compound, space group, system, functional, remark, net magnetization [μB/atom]
Rh2Co3, R-3m, -, r2SCAN, -, 1.5
ZrFe4Si2, P42/mnm, -, HSE06, -, 1.5
Fe5Co4Pd, P4/m, -, HSE06, -, 2.4
EuZn2, Imma, -, PBEsol, -, 2.4
PtCu2, -, "slab model of the (001) surface, thickness of about 11 Å, with substitution of the outermost Cu by Ni", MS1, -, 0.3
Co2PdNi6, C2/m, "(0 0 1) surface plane, 14.2 Å thin film", r2SCAN, -, 1.0
VAu3, P63/mmc, "(0001) surface plane, 4.6 Å thin film", MS-PBEl, not the ground state, 0.8
VCr4Al, P4/mmm, -, LDA, -, 0.0
NiCu3Al, R3m, "(11-20) surface plane, 7.8 Å thin film", PBEsol, -, 0.1
vanadyl molybdate, Cm, "(0 1 0) surface plane, 3.7 Å thin film", r2SCAN, -, 0.1
MnFe2B, I-4, "(1 1 0) surface plane, 11.8 Å thin film", r2SCAN, -, 2.0
MnAu4Ag, P4/mmm, "(110) surface, 9.5 Å film", r2SCAN, not the ground state, 0.8
BaRhCu2, -, "slab model of the (11-20) surface, thickness ≈ 8 Å, indices referred to the ordered cell, Ni substituted for the outermost Cu", HSE06, "doubtful: the run may have ended in a false, metastable or unconverged electronic or spin state", 0.3
Ba3Fe2ZnO9, P-3m1, -, vdW-DF2, -, 0.4
NaMoF6, Fm-3m, "(0 0 1) surface plane, 4.2 Å thin film", r²SCAN+rVV10, -, 0.1
TiMnFeAl, F-43m, "(1 1 0) surface plane, 6.2 Å thin film", r2SCAN, doubtful, 1.0